Computed values

[r²SCAN+rVV10] SiH₂Cl₂ adsorbed on Ru(0001) bearing a monolayer H overlayer in fcc hollows, molecularly adsorbed at 0.99 per nm²: slab deformation energy = 0.00 eV, ΔE_def of the adsorbate = 0.00 eV, interaction energy of the deformed adsorbate and surface = -0.38 eV, E_ads,nl (nonlocal dispersion part of the adsorption energy) = -0.29 eV, ΔZPE_ads = 0.01 eV, harmonic wavenumber of the highest-frequency adsorbate mode = 2274 cm^-1
[PBEsol ΔSCF on HSE06 geometries] HfO2/SiO2 on Si(001) (model 2), Hf atom (bonded to 7 O at 1.98 to 2.41 Å; 1.7 Å into the amorphous HfO2 from the SiO2/HfO2 interface nearest the channel's upper face) in a stack (remark: atoms' shifts narrowly missed their lab check; one small model of the interface; a final state kept from drawing electrons into an empty level; the frozen core made Hf's shifts 21% too large in test molecules): Hf 4f chemical shift from the average binding energy in the bulk-like region of the amorphous HfO₂ = 0.16 eV, initial-state (IS) term of the Hf 4f core-level shift (CLS) with the mean line inside the amorphous HfO₂ taken as zero = 0.09 eV, core-hole screening contribution to the Hf 4f shift with respect to the average line in the interior of the amorphous HfO₂ = 0.07 eV
[rev-vdW-DF2] β-Si₃N₄(0001) with surface densities of 6.0 nm⁻² for NH₂ and 6.0 nm⁻² for NH, band of the rock of NH2 bonded to Si (one mode per cell) at the reacting site before the step N-HfCl3* + NH3 → N-HfCl2(NH2)* + HCl (earlier: HfCl4 binds at N-H and loses Cl as HCl), computational cell 1.5 nm² in area (remark: such values missed their lab check in r2SCAN+rVV10; less sure, as it couples to atoms that were held): harmonic wavenumber = 794 cm^-1
[scalar-relativistic r²SCAN] two-atom system of uncharged Si and Ag in free space, collision: head-on, energy: CM frame, electronic state: lowest found (remark: not checked against measurements): internuclear separation at closest approach for E = 1 eV = 1.773 Å, internuclear separation at closest approach for E = 3 eV = 1.673 Å, internuclear separation at closest approach for E = 10 eV = 1.482 Å, internuclear separation at closest approach for E = 30 eV = 1.255 Å, internuclear separation at closest approach for E = 100 eV = 1.003 Å, internuclear separation at closest approach for E = 300 eV = 0.779 Å
[PBEsol ΔSCF on r²SCAN+rVV10 geometries] ZnO(0001) (wurtzite, hydroxylated, 5.6 bridging OH/nm²), surface O atom (bonded to H and 2 Zn; accepting an H bond from O; 0.2 Å above the adsorbate-free surface's top heavy atom) beside the adsorbed product of the step O-H* + InMe3 → O-InMe2* + CH4, surface concentration Γ = 0.92 nm⁻² (remark: its lab check passed, but had no case like this; the slab has an unscreened polarization field; the slab's own field lowers the top's lines by roughly 0.2 eV against the substrate's; the product may have lower forms): O 1s core-level binding energy (CLBE, from the surface's pre-adsorption vacuum level, aligned to one measured peak) = 534.55 eV, binding energy offset of the oxygen 1s photoemission peak from the substrate's own peak = 1.02 eV
[r²SCAN-D4//ωB97X-D3(BJ)] the gas-phase dissociative electron attachment e⁻ + GeCl2(OEt) → GeCl(OEt) + Cl⁻ (remark: not checked against measurements): 0 K thermochemical threshold energy = -1.51 eV
[r2SCAN meta-GGA] amorphous In-Ga-Zn oxide (In:Ga:Zn = 1:3:6), O atom (bonded to 1 In and 2 Zn; 2.67 Å from the defect) at an O vacancy (charge +2; the missing O was bonded to 1 In, 2 Ga and 1 Zn; nearest metals Zn at 2.3 Å, In at 2.6 Å, Ga at 2.8 Å, Ga at 2.9 Å and Ga at 3.1 Å) (remark: not checked against measurements; a learned potential made the glass; without the cell's charged background, about 0.2 eV higher per unit of positive charge; with the core hole its sign may differ): initial-state contribution to the O 1s binding energy shift from the average over O atoms in the defect-free film = -0.22 eV, O 1s binding energy shift in the initial-state approximation, relative to the same atom without the defect = 0.39 eV
[r2SCAN meta-GGA] a-InGaZnO (In:Ga:Zn = 4:2:3), O atom (bonded to 3 In and 1 Zn; 3.24 Å from the defect) at interstitial H (charge -1; as H on metal; nearest metals In at 1.9 Å, In at 1.9 Å, Ga at 2.8 Å, Ga at 2.9 Å and In at 3.2 Å) (remark: not checked against measurements; a learned potential made the glass; usually not the lowest form at this charge; without the cell's charged background, about 0.2 eV higher per unit of positive charge; with the core hole its sign may differ): initial-state contribution to the O 1s binding energy shift from the average over O atoms in the defect-free film = -0.65 eV, O 1s binding energy shift in the initial-state approximation, relative to the same atom without the defect = -0.10 eV
[r²SCAN-D4/SMD//B3LYP-D4 with no outer waters and a literature proton hydration energy] the aqueous half-reaction [VOF2(OH)(H2O)2] + e⁻ ⇌ [VOF2(OH)(H2O)]⁻ + H2O (remark: the same calculation in ωB97M-V/SMD missed its lab check; the method's mean absolute error on like measurements is 0.26 V): standard reduction potential vs. SHE = 0.14 V
[r2SCAN meta-GGA] La–Ga co-doped polar o-phase Hf₀.₅Zr₀.₅O₂ (Pca2_1) with La on 3.12% and Ga on 3.12% of cation sites, compensated by vacancies on 1.56% of O sites, fully relaxed Hf₁₅Zr₁₅LaGaO₆₃ supercell, one special quasi-random structure (remark: not checked against measurements): a-axis lattice parameter = 5.268 Å, b-axis lattice constant = 5.045 Å, c lattice parameter = 5.101 Å
[HSE06 hybrid DFT] alpha-stannous oxide, Ru_Sn center, using elemental reference phases for the atomic chemical potentials (remark: an unsure finite-size correction; a hybrid suits this metal reservoir poorly; not checked against measurements): formation energy with the Fermi level at midgap = 2.39 eV, equilibrium charge state for a mid-gap Fermi level = 0.00 e, E_form at the VBM (q = 0) = 2.39 eV
[harmonic transition-state theory on r²SCAN+rVV10//rev-vdW-DF2] the reaction cyclo[CH(O)CH2CH2CHCHCH2CH2CH]* + O* → cyclo[CCH(O)CH2CH2CHCHCH2CH2]* + OH* on Ir(111) (remark: the same calculation in rev-vdW-DF2 missed its lab check on barriers): log10 of the forward rate constant in site⁻¹ s⁻¹ at 200 °C and unit coverages = 1.1, log10 of the forward rate constant in site⁻¹ s⁻¹ at 300 °C and unit coverages = 3.3, log10 of the forward rate constant in site⁻¹ s⁻¹ at 400 °C and unit coverages = 4.8, log10 of the reverse rate coefficient in s⁻¹ per surface site at 300 °C, for unit coverages of the reacting species = 0.0
[harmonic transition-state theory on rev-vdW-DF2] elementary step BHN(C(CH₃)(NCH₃))(CH₃)* → BN(C(CH₃)(NCH₃))(CH₃)* + H* on the (0001) surface of cobalt (remark: this method missed its lab check on barriers): log10 of the reverse rate coefficient in s⁻¹ per surface site at 300 °C, for unit coverages of the reacting species = 8.8
[rev-vdW-DF2//r²SCAN+rVV10] Re(0001) with 1.0×10¹⁴ cm⁻² F adsorbed on the terrace, etch step *ReF4 + *F → ReF5(g) (the Re is an adatom, and takes F from the terrace), periodic surface cell, 1.05 nm² in area (remark: not checked against measurements): energy of reaction to the adsorbed products, desorption energy not included = 0.56 eV, reaction energy to the adsorbed product in its most stable configuration found = 0.24 eV
[ωB97X-D3(BJ)] gaseous AlMe(OH)2⁻, doublet, anion of: dihydroxo(methyl)aluminium (remark: the ion is at best metastable): Al-C internuclear distance = 1.992 Å, shortest center-to-ligand Al-O distance = 1.763 Å, max. central atom-ligand distance d(Al-O) = 1.769 Å, minimum C-Al-O angle = 109 degrees, maximum bond angle θ(C-Al-O) = 116 degrees, θ(O–Al–O) = 111 degrees
[ωB97X-D3(BJ)] transition state of the gas-phase reaction MoH2Cp2 + Si(NH2)3 → MoHCp2 + SiH(NH2)3, doublet path; second reactant: a molecular model of a K centre, which is a threefold Si with an unpaired electron; surface modeled: silicon nitride: imaginary frequency ν‡ (absolute value) = 415 cm^-1, r_Mo–Si (extra reactant–reactant bond) = 2.98 Å, Mayer bond order of the additional Mo–Si bond between the two reactants = 0.32, Σq_Hirshfeld (atoms of reactant 1) = -0.06 e, spin density summed over the first reactant's atoms = 0.94